| formula | space group | case | measured | theory | remark | result |
|---|---|---|---|---|---|---|
| Y6In3O2 | I4/mmm | +0.8% biaxial strain in the (001) plane | - | HISS | - | electronic DOS in a window of about ±0.4 eV centered on the Fermi energy 0.343 states/eV per atom; E_strain 0.768 meV/atom; mean biaxial stress (tension positive) 0.799 GPa |
| Mg2Ru3O8 | C2/m | - | - | r2SCAN | doubtful: two programs disagree under PBEsol | electronic DOS in a window of about ±0.4 eV centered on the Fermi energy 0.319 states/eV per atom; DOS spin polarization near EF -67.45 %; max. atomic spin moment ms 1.274 μ_B |
| Ga2CrTeO8 | Cmmm | +2.4% biaxial strain in the (001) plane | - | LDA (VWN) | - | electronic DOS in a window of about ±0.4 eV centered on the Fermi energy 0.203 states/eV per atom; DOS spin polarization near EF 88.67 %; max. atomic spin moment ms 1.784 μ_B |
| ZrCr2AlC2 | P63/mmc | - | - | AM05 | - | electronic DOS in a window of about ±0.4 eV centered on the Fermi energy 0.659 states/eV per atom; DOS spin polarization near EF 32.56 %; max. atomic spin moment ms 1.510 μ_B |
| NpSn3 | Pm-3m | - | ordered moment = 0.3 μB (AuCu3 type, for Np, Mössbauer resonance) | LDA | - | electronic DOS in a window of about ±0.4 eV centered on the Fermi energy 1.706 states/eV per atom; max. atomic spin moment ms 3.627 μ_B |
| TaV3Co4Ge4 | Pm | - | - | HSE06 | - | electronic DOS in a window of about ±0.4 eV centered on the Fermi energy 0.295 states/eV per atom |
| Sb3S3O | P63/m | - | - | SG4 | doubtful | electronic DOS in a window of about ±0.4 eV centered on the Fermi energy 0.274 states/eV per atom |
| Mo2RuNiSi2 | R3m | - | - | PBEsol | - | electronic DOS in a window of about ±0.4 eV centered on the Fermi energy 0.915 states/eV per atom; DOS spin polarization near EF 7.37 %; max. atomic spin moment ms 0.384 μ_B |